formula	case	method	remark	result
H$_2$* dissociation to 2 H* on Rh(111) pre-covered with 6.0 I atoms/nm²	slab area 1.01 × 10⁻¹⁴ cm² per cell	optB88-vdW//rev-vdW-DF2	the same calculation in rev-vdW-DF2 missed its lab check on clean surfaces' barriers	forward barrier E$_a$,fwd, referenced to the adsorbed reactant 0.05 eV; transition-state energy relative to the separately adsorbed products 0.34 eV; transition-state energy referenced to the vapor-phase reactant -0.16 eV; coverage-induced shift of the transition-state energy from its clean-surface value, both relative to the gas phase 0.19 eV
dissociation of adsorbed BN into adsorbed B and N on Ru(10$\bar{1}$5)	-	optB88-vdW//rev-vdW-DF2	the same calculation in rev-vdW-DF2 missed its lab check	forward barrier E$_a$,fwd, referenced to the adsorbed reactant 1.51 eV
the reaction CNCO* → CN* + CO* on Co(0001)	-	RPBE//rev-vdW-DF2	-	forward barrier E$_a$,fwd, referenced to the adsorbed reactant 0.86 eV
surface reaction CH$_3$CH(CH$_3$)N_ads → CH$_3$C(CH$_3$)N_ads + H_ads on single-crystal Ni(111)	-	RPBE//rev-vdW-DF2	-	forward barrier E$_a$,fwd, referenced to the adsorbed reactant 0.95 eV
reaction Mo(N(CH3)2)3(NH)* → Mo(HN(CH3)2)(N(CH3)2)2N* on Mo/N-terminated β-Mo2N(001)	-	r2SCAN+rVV10//rev-vdW-DF2	the same calculation in rev-vdW-DF2 missed its lab check	forward barrier E$_a$,fwd, referenced to the adsorbed reactant 1.39 eV
the reaction AlH2(Me-amd)* → AlH(Me-amd)* + H* on Al/Co-terminated CoAl(110)	Me-amd: N,N'-dimethylacetamidinate	RPBE//rev-vdW-DF2	-	forward barrier E$_a$,fwd, referenced to the adsorbed reactant 0.04 eV; transition-state energy referenced to the vapor-phase reactant -2.78 eV
CH$_2$OH_ad → CHOH_ad + H_ad on IrSi (011) (Si-terminated, axes b < a < c)	-	rev-vdW-DF2	this method missed its lab check	forward barrier E$_a$,fwd, referenced to the adsorbed reactant 0.59 eV
CHNH(ads) → CNH(ads) + H(ads) on tetragonal MoSi$_2$(110) (Mo/Si termination)	-	optB88-vdW//rev-vdW-DF2	the same calculation in rev-vdW-DF2 missed its lab check; a much lower path may exist	forward barrier E$_a$,fwd, referenced to the adsorbed reactant 1.59 eV